Computed values

At the rev-vdW-DF2 level, the elementary step CH3C(N)NC* → CH3CN* + CN* on CoAl(110) with mixed Al/Co termination (remark: this method missed its lab check; the program warned about an electronic state) shows a forward activation barrier from the adsorbed reactant of 0.85 eV.

According to DFT (r2SCAN), the nearest metal to an H on metal at an O vacancy holding two H (charge +2) in amorphous InGaZnO4 (remark: such values missed their lab check; a learned potential made the glass; some sites include a lasting rearrangement of the glass) has a ⁶⁷Zn nuclear quadrupole coupling constant C_Q (mean absolute value, 5 sites with Zn in that position) of 18.7 MHz, a smallest absolute ⁶⁷Zn quadrupole coupling constant C_Q among 5 sites occupied by Zn of 12.5 MHz, a largest absolute ⁶⁷Zn quadrupole coupling constant C_Q among 5 sites occupied by Zn of 26.0 MHz, a 1σ dispersion in the magnitude of C_Q (e²qQ/h) for ⁶⁷Zn over 5 zinc sites of 4.9 MHz, a site-averaged magnitude of the ⁷¹Ga NMR quadrupolar coupling C_Q (6 such Ga sites) of 15.2 MHz and an absolute ⁷¹Ga C_Q (lowest of 6 sites where that metal is Ga) of 8.9 MHz.

At the ωB97X-D3(BJ) level, gaseous TiCl3(NH2)⁻ (doublet, anion of: amidotrichlorotitanium) shows a center–ligand internuclear distance R(Ti–Cl) of 2.315 Å, a Ti-N internuclear distance of 1.914 Å, a minimum Cl-Ti-Cl angle of 110 degrees, a ∠(Cl–Ti–Cl)_max of 112 degrees and a Cl-Ti-N bond angle of 108 degrees.

According to r²SCAN ΔSCF on r²SCAN+rVV10 geometries, a surface Zr atom (bonded to 6 O, and to O of the adsorbate; 1.3 Å below the adsorbate-free surface's top heavy atom) beside the adsorbed product of the step O-Zr(NMe2)3* + H2O → O-Zr(NMe2)2(OH)* + HNMe2 (earlier: Zr(NMe2)4 binds at O-H and loses NMe2 as HNMe2) on hydroxylated monoclinic ZrO2(-111), with 4.5 bridging OH per nm² (coverage 0.75 per nm²) (remark: its lab check passed, but had no case like this; its calibration, in a metal, may not carry over; the product may have lower forms; less sure for a transition metal in a compound) has a binding energy E_b of the zirconium 3d5/2 level with respect to the vacuum level of the surface without adsorbates (calibrated to one measured line) of 186.38 eV.

At the hybrid DFT (HSE06) level, near-interface H interstitial in nitrided SiO2/4H-SiC on the polar faces (1.5 Å into the amorphous SiO2 from interface 1, the Si face, (0001), of 4H-SiC against nitrided SiO2, bonded to 1 C at charge +2, bonded to 1 C at charge -1) (remark: one site in one model; includes a wider rearrangement of the stack; not converged with the cell's size; this method missed its lab check) shows a +1/0 trap level above the valence band edge of 4H-SiC of 1.57 eV, an E_C − ε(+1/0) of 4H-SiC of 1.57 eV, an ε(+1/0) − E_VBM, a-SiO2 of 4.11 eV and an energy from the +1/0 transition level up to the amorphous SiO2 CBM of 3.36 eV.

According to RPBE on rescaled r²SCAN geometries, a self-supporting film (orientation (110), thickness 1.14 nm) of WSi2 in I4/mmm (5 atomic layers thick, [1-1-1] transport direction, T = 300 K) (remark: not checked against measurements) has a Sharvin conductance per unit width with E_F shifted by -0.2 eV of 8.26 G₀/nm, a Sharvin conductance per unit width with E_F shifted by -0.1 eV of 8.02 G₀/nm, a Sharvin conductance per unit width with E_F shifted by +0.1 eV of 6.42 G₀/nm and a Sharvin conductance per unit width with E_F shifted by +0.2 eV of 6.86 G₀/nm.

At the r²SCAN-D4//ωB97X-D3(BJ) level, the reactant complex of the gas-phase reaction WF6 + Si(NH2)4 → W(NHSi(NH2)3)F5 + HF (singlet; second reactant: a molecular model of an amino group; surface modeled: silicon nitride) (remark: not checked against measurements) shows a H_rel (298 K, separated reactants as zero) of -51.0 kJ mol⁻¹.

According to transition-state theory on HSE06-D3(BJ)//r²SCAN+rVV10, the reaction O-H* + Ru(chd)(CO)3 → O-Ru(CO)3(chd·H)* (Ru(chd)(CO)3 = tricarbonyl(1,3-cyclohexadiene)ruthenium) at a full inhibitor layer of acetic acid (bound by AcOH + OH* → C2H3O2* + H2O; 3.4 per nm²), less one molecule per cell, on a-SiO2 with an OH site density of 4.1 sites/nm² (10 Pa gas pressure, 1.45 nm² cell) (remark: not checked against measurements; an unconfirmed saddle; one patch of a glass that a learned potential made; the slab has a lower form; with estimated vibrations) has a log10 of the first-order rate constant for reaction of the adsorbed species, in s⁻¹, at 250 °C of -1.9.